Simulation summary

When Au on Ge's site in rutile GeO2 (P42/mnm) is calculated with DFT-HSE06 (remark: this charge state isn't settled), the nearest-neighbor Au-O distance (charge state +1) is 1.95 Å, the Au displacement from the ideal lattice site, charge state +1 is 0.00 Å, the nearest-neighbor Au-O distance (charge state 0) is 1.96 Å, the Au displacement from the ideal lattice site, charge state 0 is 0.00 Å, the nearest-neighbor Au-O distance (charge state -1) is 2.06 Å and the Au displacement from the ideal lattice site, charge state -1 is 0.00 Å.

We ran DFT-HSE06 on a gold interstitial defect (Au(i)) in cubic SrTiO3 (Pm-3m, #221) (remark: this charge state isn't settled) and found that its nearest-neighbor Au-O distance (charge state +3) is 1.97 Å and its nearest-neighbor Au-O distance (charge state +1) is 2.01 Å.

When gold on the yttrium site (AuY) in cubic Y2O3 (Ia-3, #206) (Wyckoff 24d, CN = 6 (O), d_avg = 2.28 Å) is calculated with DFT-HSE06, the nearest-neighbor Au-O distance (charge state -4) is 2.46 Å and the Au displacement from the ideal lattice site, charge state -4 is 1.35 Å.